DFT results

| Crystal | Space group | Case | Functional | Remark | Result |
|---|---|---|---|---|---|
| uncovered (100) face of Si0.5Ge0.5, reconstructed into asymmetric dimers with primitive (2×2) periodicity | - | O atom (bonded to C, and to Si of the surface) of intact adsorbed HCOOH, coverage = 0.82/nm2 | PBEsol ΔSCF on r²SCAN+rVV10 geometries | not checked against measurements; one random arrangement of the alloy; less sure, as electrons probably drifted into a level that the hole pulls down | O 1s BE shift (reference: O attached to C in HCOOH vapor) -0.33 eV |
| Ru(0001)-(2×2) with 0.25 ML of O in hcp sites | - | O atom (bonded to S, and to Ru of the surface) of intact adsorbed SO2, coverage = 0.99/nm2 | PBEsol ΔSCF on r²SCAN+rVV10 geometries | not checked against measurements | BE(O 1s) + Φ(adsorbate-free surface) − BE(O 1s, O bonded to S in SO2 gas) -4.13 eV |
| β-phase Ga2O3(-201) with an amorphous Al2O3 overlayer | - | O atom (bonded to 3 Al at 1.73 to 1.86 Å; 2.4 Å from the defect's centre; 2.7 Å into the amorphous Al2O3 from the interface) at an O vacancy (charge 0; 4.4 Å into the amorphous Al2O3 from the interface) in a stack | PBEsol ΔSCF on HSE06 geometries | atoms' shifts narrowly missed their lab check; one small model of the interface; the glass has partly ordered; includes this model's interface dipole | total O 1s core-level shift referenced to the mean line of defect-free β-Ga2O3 0.13 eV; initial-state part of the O 1s shift (relative to the mean line inside the β-Ga2O3 without the defect) -0.45 eV; final-state (screening) part of the O 1s shift (relative to the mean line inside the β-Ga2O3 without the defect) 0.58 eV |
| monoclinic ZrO2 | P21/c | Ti on Zr's site next to a vacancy of O, charge +2, on the O site with 3 Zr at 2.05 to 2.16 Å, atom: O with 1 Ti at 1.91 Å and 3 Zr at 2.17 to 2.33 Å, 1.9 Å from the defect | PBEsol ΔSCF on r²SCAN geometries | such values missed their lab check | O 1s binding energy shift with respect to the corresponding site in the pristine bulk 0.62 eV; O 1s core-level binding energy shift relative to the average over O sites in the perfect crystal 0.84 eV |
| amorphous In-Ga oxide (In:Ga = 2:1) | - | O atom (of a hydroxyl; neighbours In at 2.19 Å (which has 6 O), In at 2.34 Å (6 O), In at 2.49 Å (6 O); H at 0.979 Å; 0.98 Å from the defect) at interstitial H (charge +1; as a hydroxyl; nearest metals In at 2.5 Å, In at 2.7 Å, In at 2.7 Å, In at 2.8 Å and In at 2.9 Å) | LAK ΔSCF on r²SCAN geometries | a learned potential made the glass; without the cell's charged background, about 0.2 eV higher per unit of positive charge | O 1s core-level shift (CLS) from the mean O binding energy in the pristine film 1.36 eV |
| gallium zinc oxide (amorphous, 2 Ga per 1 Zn) | - | O atom (of a hydroxyl; neighbours Ga at 1.89 Å (which has 4 O), Zn at 2.03 Å (4 O), Zn at 2.35 Å (3 O); H at 1.002 Å; 1.0 Å from the defect) at interstitial H (charge -1; as a hydroxyl; nearest metals Ga at 2.5 Å, Zn at 2.5 Å, Zn at 2.5 Å, Zn at 2.6 Å and Ga at 2.7 Å) | r²SCAN ΔSCF | a learned potential made the glass; metals trap two of the electrons; includes a lasting rearrangement of the glass; without the cell's charged background, about 0.2 eV higher per unit of positive charge | O 1s core-level shift (CLS) from the mean O binding energy in the pristine film 1.35 eV |
| amorphous In-Zn oxide (In:Zn = 1:2) | - | hydroxyl's O at interstitial H (charge +1) | LAK ΔSCF on r²SCAN geometries | a learned potential made the glass; without the cell's charged background, about 0.2 eV higher per unit of positive charge; some sites aren't minima in HSE06; some sites include a lasting rearrangement of the glass | mean O 1s core-level binding-energy shift over 27 sites (relative to the O mean in the defect-free film) 1.71 eV; lowest O 1s core-level shift among 27 sites, relative to the mean O 1s binding energy of the defect-free film 0.91 eV; maximum ΔEB(O 1s) over 27 sites, referenced to the mean for O in the defect-free film 2.52 eV; mean O 1s binding energy of the 3 sites bound to 2 In minus that of all O atoms in the defect-free film 1.17 eV; O 1s XPS binding energy shift from the oxygen average of the defect-free film, mean of the 6 sites coordinated to 2 In and 1 Zn 1.73 eV; O 1s XPS binding energy shift from the oxygen average of the defect-free film, mean of the 9 sites coordinated to 1 In and 2 Zn 1.88 eV |
| α-Al2O3 | R-3c | Hf on Al's site next to Mg on Al's site, charge 0, atom: O with 2 Al at 1.81 to 1.91 Å, 1 Hf at 1.95 Å and 1 Mg at 2.14 Å, 2.0 Å from the defect | PBEsol ΔSCF on r²SCAN geometries | such values missed their lab check | binding-energy shift of the O 1s photoemission peak from its position in the defect-free material -0.05 eV |
| Al2O3 on GaN(0001) | - | O atom (bonded to 2 Al at 1.75 to 1.85 Å and 1 Ga at 1.96 Å; 3.9 Å from the defect's centre; 1.1 Å into the amorphous Al2O3 from the interface at the Ga face (0001) of GaN) at an N vacancy (charge +3; 1.5 Å into the GaN from the interface at the Ga face (0001) of GaN) in a stack | PBEsol ΔSCF on HSE06 geometries | atoms' shifts narrowly missed their lab check; one small model of the interface; the glass has partly ordered; includes a wider rearrangement of the stack; atoms move off their sites | O 1s core-level shift (CLS) referenced to the same atom in the defect-free cell 1.68 eV; initial-state O 1s binding energy shift relative to the same atom in the defect-free structure 1.57 eV; final-state contribution to the O 1s core-level shift relative to the same atom without the defect 0.11 eV |
| In-Ga-Zn oxide (amorphous, 5:1:6 metal atomic ratio) | - | O atom (neighbours Zn at 1.90 Å (which has 3 O), Zn at 1.97 Å (4 O), Zn at 2.04 Å (5 O), In at 2.48 Å (5 O); 2.96 Å from the defect) at interstitial H (charge -1; as H on metal; nearest metals Zn at 1.7 Å, In at 1.9 Å, Zn at 2.2 Å, Zn at 3.3 Å and Zn at 3.3 Å) | HSE06 ΔSCF on r²SCAN geometries | not checked against measurements; a learned potential made the glass; usually not the lowest form at this charge; without the cell's charged background, about 0.2 eV higher per unit of positive charge | O 1s core-level shift (CLS) from the mean O binding energy in the pristine film -0.25 eV |
| HfO2/SiO2/Si(001) | - | O atom (bonded to 2 Si at 1.60 to 1.61 Å with an angle of 135°; 4.0 Å from the defect's centre; 2.3 Å into the amorphous SiO2 from the SiO2/HfO2 interface nearest the channel's lower face) at an O vacancy (charge 0; 2.5 Å into the amorphous SiO2 from the Si/SiO2 interface at the channel's lower face) in a stack | r²SCAN ΔSCF on HSE06 geometries | atoms' shifts narrowly missed their lab check; one small model of the interface; atoms move off their sites | O 1s core-electron binding energy (CEBE) minus its mean inside the amorphous SiO2 on the channel's top face without the defect 0.14 eV |
| amorphous In-Ga-Zn oxide (In:Ga:Zn = 2:3:1) | - | O atom (neighbours Ga at 1.83 Å (which has 4 O), Ga at 1.88 Å (4 O), In at 2.12 Å (5 O)), defect-free, quenched sample 7 | LAK ΔSCF on r²SCAN geometries | not checked against measurements; a learned potential made the glass | O 1s core-level shift (CLS) from the mean O binding energy in the pristine film 0.33 eV |
| amorphous In-Ga-Zn oxide (In:Ga:Zn = 4:1:1) | - | O atom (neighbours In at 2.01 Å (which has 5 O), In at 2.05 Å (6 O), In at 2.24 Å (5 O); 3.49 Å from the defect) at an O vacancy holding one H (charge -1; as H on metal; the missing O was bonded to 3 In; nearest metals In at 2.0 Å, In at 2.1 Å, In at 2.3 Å, In at 3.1 Å and In at 3.3 Å) | HSE06 ΔSCF on r²SCAN geometries | not checked against measurements; a learned potential made the glass; metals trap two of the electrons, and in HSE06 such forms are almost never as stable as charge +1; includes a lasting rearrangement of the glass; without the cell's charged background, about 0.2 eV higher per unit of positive charge | O 1s core-level shift (CLS) from the mean O binding energy in the pristine film -0.99 eV |
| slab of GaN with SiO2-covered polar faces | - | O atom (bonded to 1 Si at 1.54 Å and 1 Ga at 1.85 Å with an angle of 155°; 2.6 Å from the defect's centre; 1.0 Å into the amorphous SiO2 from the interface at the Ga face (0001) of GaN) at an O vacancy (charge +2; 0.7 Å into the amorphous SiO2 from the interface at the Ga face (0001) of GaN) in a stack | r²SCAN ΔSCF on HSE06 geometries | atoms' shifts narrowly missed their lab check; one small model of the interface | O 1s core-level shift (CLS) referenced to the same atom in the defect-free cell 2.30 eV |
| OH-terminated α-cristobalite SiO2(101) bearing 4.9 single Si–OH groups per square nanometer | - | O atom (in C4H13N2O3Si; bonded to O and Si) of the adsorbed product of the step O-SiH(NMe2)2* + O3 → O-Si(NMe2)2(OOOH)* (earlier: SiH(NMe2)3 binds at O-H and loses NMe2 as HNMe2), coverage = 0.61/nm2 | HSE06 ΔSCF on r²SCAN+rVV10 geometries | not checked against measurements; the product may have lower forms; less sure, as electrons probably drifted into a level that the hole pulls down | chemical shift ΔEb of the oxygen 1s binding energy relative to oxygen bonded to oxygen in O3 vapour -3.01 eV |
| SiO2 on Si0.75Ge0.25(110) strained to Si | - | O atom (bonded to 2 Si at 1.62 Å with an angle of 132°; 3.3 Å from the defect's centre; 2.4 Å into the amorphous SiO2 from the interface) at a Si dangling bond (backed by three Si, a centre of the Pb family) with added F (charge 0; 0.1 Å into the Si0.75Ge0.25 from the interface) in a stack | HSE06 ΔSCF | atoms' shifts narrowly missed their lab check; one small model of the interface | core-level shift (CLS) of O 1s from its mean binding energy inside the pristine (defect-free) amorphous SiO2 -0.37 eV |
| amorphous In-Ga-Zn oxide (In:Ga:Zn = 1:1:2) | - | O atom (of those within 4 Å) whose 1s level changes most at interstitial H (charge -1) | HSE06 ΔSCF on r²SCAN geometries | not checked against measurements; a learned potential made the glass; without the cell's charged background, about 0.2 eV higher per unit of positive charge; some sites include a lasting rearrangement of the glass; most sites probably have a lower form | mean O 1s core-level binding-energy shift over 33 sites (relative to the O mean in the defect-free film) -0.29 eV; lowest O 1s core-level shift among 33 sites, relative to the mean O 1s binding energy of the defect-free film -1.08 eV; maximum ΔEB(O 1s) over 33 sites, referenced to the mean for O in the defect-free film 0.47 eV; O 1s XPS binding energy shift from the oxygen average of the defect-free film, mean of the 4 sites coordinated to 2 In and 1 Ga -0.52 eV; mean shift in O 1s core-electron binding energy (ΔCEBE) across the 3 sites whose first coordination shell is 2 In, 1 Ga and 1 Zn, measured from the O average in the defect-free film -0.36 eV |
| bare W(110) | - | O atom (in OH; bonded to H, and to 3 W of the surface) of the adsorbed product of the step H2O → OH* + H* (H2O dissociates at a bond to H), coverage 0.88 per nm² | PBEsol ΔSCF on r²SCAN+rVV10 geometries | not checked against measurements; the product may have lower forms | work-function-corrected O 1s binding energy shift vs. O with 2 bonded H neighbours in H2O vapour (Φ of the adsorbate-free surface added) -2.19 eV |
| HfO2/SiO2/Si0.5Ge0.5(001) (channel strained to Si) | - | O atom (bonded to 1 Si at 1.71 Å and 3 Hf at 2.26 to 2.33 Å; 2.0 Å into the amorphous HfO2 from the SiO2/HfO2 interface nearest the channel's upper face) in a stack | HSE06 ΔSCF | atoms' shifts narrowly missed their lab check; one small model of the interface; the alloy is an ordered stand-in; includes this model's interface dipole | O 1s core-level shift relative to the mean binding energy inside the amorphous SiO2 on the channel's top face -0.28 eV |
| m-HfO2(001) between two Ti3AlC(001) contacts | - | O atom (bonded to 3 Hf at 2.01 to 2.22 Å; 2.5 Å from the defect's centre; 4.9 Å into the monoclinic HfO2(001) from the electrode's outer plane) at F on O's site (2.7 Å into the monoclinic HfO2(001) from the electrode's outer plane) in a stack | PBEsol ΔSCF on r²SCAN geometries | atoms' shifts narrowly missed their lab check; one small model of the interface; atoms move off their sites; the stack's own moments are left out | O 1s core-level shift (CLS) referenced to the same atom in the defect-free cell -0.29 eV; initial-state O 1s binding energy shift relative to the same atom in the defect-free structure -0.44 eV; final-state contribution to the O 1s core-level shift relative to the same atom without the defect 0.15 eV |
| In-Ga-Zn oxide (amorphous, 2:1:3 metal atomic ratio) | - | O atom (of a hydroxyl; neighbours Zn at 2.05 Å (which has 4 O), In at 2.20 Å (6 O), In at 2.50 Å (6 O); H at 0.970 Å; 0.97 Å from the defect) at interstitial H (charge +1; as a hydroxyl; nearest metals Zn at 2.4 Å, In at 2.5 Å, Zn at 2.7 Å, In at 2.7 Å and Ga at 3.0 Å) | HSE06 ΔSCF on r²SCAN geometries | a learned potential made the glass; includes a lasting rearrangement of the glass; without the cell's charged background, about 0.2 eV higher per unit of positive charge | O 1s core-level shift (CLS) from the mean O binding energy in the pristine film 1.49 eV |
| Ge(100)-(2×1), with one OH and one H on each dimer, and every OH on the same side of the row | - | O atom (in HO4Ru; bonded to Ru) of reacted RuO4 (turned into HO4Ru (with H from the slab, on Ge)), coverage 0.78 per nm² | PBEsol ΔSCF on r²SCAN+rVV10 geometries | not checked against measurements; other products may be lower; less sure, as electrons probably drifted into a level that the hole pulls down | O 1s BE shift (reference: O attached to Ru in RuO4 vapor) -4.00 eV |
| SiO2 on Si(111) | - | O atom (bonded to 2 Si at 1.62 to 1.66 Å with an angle of 135°; 3.5 Å from the defect's centre; 0.5 Å into the amorphous SiO2 from the interface) at a Si dangling bond (backed by three Si, a centre of the Pb family) (charge -1; 0.7 Å into the Si from the interface) in a stack | r²SCAN ΔSCF on HSE06 geometries | atoms' shifts narrowly missed their lab check; one small model of the interface | core-level shift (CLS) of O 1s from its mean binding energy inside the pristine (defect-free) amorphous SiO2 -1.55 eV |
| indium gallium oxide (amorphous, 1 In per 5 Ga) | - | O atom (of a hydroxyl; neighbours Ga at 1.88 Å (which has 5 O), Ga at 1.95 Å (4 O); H at 0.993 Å; 0.99 Å from the defect) at an O vacancy with two H 4.0 and 5.8 Å away (charge +2; as one H on metal and a hydroxyl; the missing O was bonded to 3 Ga; the metals nearest to the vacant site are Ga at 2.1 Å, Ga at 2.2 Å, Ga at 2.6 Å, Ga at 2.8 Å and Ga at 3.0 Å) | r²SCAN ΔSCF | a learned potential made the glass; includes a lasting rearrangement of the glass; without the cell's charged background, about 0.2 eV higher per unit of positive charge | O 1s core-level shift (CLS) from the mean O binding energy in the pristine film 0.94 eV |
| TiN(001)/a-SiO2/TiN(001) MIM structure with 1.7 added oxygen atoms per nm² | - | O atom (bonded to 1 Si at 1.62 Å and 1 Ti at 1.88 Å with an angle of 95°; bonded to the added Ti; 4.0 Å into the amorphous SiO2 from the electrode's outer plane) at Ti on Si's site (2.1 Å into the amorphous SiO2 from the electrode's outer plane) in a stack | r²SCAN ΔSCF | atoms' shifts narrowly missed their lab check; one small model of the interface | O 1s core-level shift (CLS) referenced to the same atom in the defect-free cell -2.17 eV |
| TiN(111)/orthorhombic Hf0.5Zr0.5O2/TiN(111) stack with 5.6 additional O atoms per nm² | - | O atom (bonded to 1 Hf at 2.10 Å, 2 Zr at 2.14 to 2.22 Å and 1 Y at 2.26 Å; bonded to the added Y; 3.6 Å into the orthorhombic Hf0.5Zr0.5O2 from the electrode's outer plane that the polarization points towards) at Y on Hf's site (2.9 Å into the orthorhombic Hf0.5Zr0.5O2 from the electrode's outer plane that the polarization points towards) in a stack | r²SCAN ΔSCF | atoms' shifts narrowly missed their lab check; one small model of the interface; the oxide has a head-to-head domain wall; the shift's zero is unsure by a few tenths of an eV | O 1s core-level shift from the average 3–5.5 Å-from-metal line of undefected orthorhombic Hf0.5Zr0.5O2 0.17 eV |
| C-type Y2O3 | - | Zr–F complex (Zr_Y–F_O), charge 0, on the Y site with 6 O at 2.25 to 2.33 Å, atom: O with 1 Zr at 2.07 Å and 3 Y at 2.28 to 2.35 Å, 2.1 Å from the defect | HSE06 ΔSCF on r²SCAN geometries | such values missed their lab check | binding-energy shift of the O 1s photoemission peak from its position in the defect-free material 0.25 eV |
| hydroxylated wz-ZnO(0001) (5.6 μ-OH nm⁻²) | - | O atom (in HO2; bonded to H and O, and to Zn of the surface; accepting an H bond from O, donating an H bond to O) of reacted H2O2 (split into HO2 (on Zn) and H (on O)), coverage = 0.92/nm2 | PBEsol ΔSCF on r²SCAN+rVV10 geometries | not checked against measurements; the slab has an unscreened polarization field; other products may be lower | O 1s CLS vs. gaseous H2O2 (O site bonded to H and O) -5.25 eV |
| amorphous In-Zn oxide (In:Zn = 1:1) | - | O atom (neighbours Zn at 2.04 Å (which has 3 O), In at 2.10 Å (6 O), In at 2.15 Å (5 O); 2.36 Å from the defect) at an O vacancy with one H 2.2 Å away (charge -1; as H on metal; the missing O was bonded to 2 In and 1 Zn; the metals nearest to the vacant site are Zn at 1.7 Å, In at 1.7 Å, In at 1.9 Å, Zn at 3.1 Å and Zn at 3.5 Å) | r²SCAN ΔSCF | not checked against measurements; a learned potential made the glass; it may ionize in a larger cell; metals trap two of the electrons, and in HSE06 such forms are almost never as stable as charge +1; without the cell's charged background, about 0.2 eV higher per unit of positive charge | O 1s core-level shift (CLS) from the mean O binding energy in the pristine film -0.57 eV |
| In-Ga-Zn oxide (amorphous, 1:4:1 metal atomic ratio) | - | O atom (neighbours Ga at 1.86 Å (which has 4 O), Ga at 1.89 Å (4 O), Ga at 2.06 Å (4 O); H at 2.28 Å; 2.28 Å from the defect) at interstitial H (charge -1; as H on metal; nearest metals Ga at 1.7 Å, Ga at 1.8 Å, Ga at 2.6 Å, Zn at 2.7 Å and In at 3.1 Å) | HSE06 ΔSCF on r²SCAN geometries | not checked against measurements; a learned potential made the glass; usually not the lowest form at this charge; without the cell's charged background, about 0.2 eV higher per unit of positive charge | O 1s core-level shift (CLS) from the mean O binding energy in the pristine film -0.18 eV |
| amorphous Al2O3 on an amorphous InGaZnO4 substrate | - | O atom (bonded to 1 Fe at 1.81 Å, 1 Al at 1.88 Å and 1 Ga at 2.08 Å; bonded to the added Fe; 0.7 Å into the amorphous InGaZnO4 from the interface) at Fe on Ga's site with added H (charge +1; spin moment 5 μB; 1.6 Å into the amorphous InGaZnO4 from the interface) in a stack | r²SCAN ΔSCF on HSE06 geometries | atoms' shifts narrowly missed their lab check; one small model of the interface; the mean of any spin-split line | O 1s core-level shift (CLS) referenced to the same atom in the defect-free cell 0.11 eV |
| hexagonal La2O3 | - | Zr–Ge complex (Zr_La–Ge_La), charge +2, atom: O with 1 Ge at 1.81 Å, 1 Zr at 2.20 Å and 2 La at 2.55 Å, 1.8 Å from the defect | r²SCAN ΔSCF | such values missed their lab check | O 1s binding energy shift with respect to the corresponding site in the pristine bulk 1.49 eV; O 1s core-level binding energy shift relative to the average over O sites in the perfect crystal 1.62 eV; O 1s BE shift due to initial-state effects, relative to the same lattice site in the pristine bulk 1.11 eV; ΔEB(O 1s) due to final-state effects (vs. the same site in the pristine host) 0.38 eV |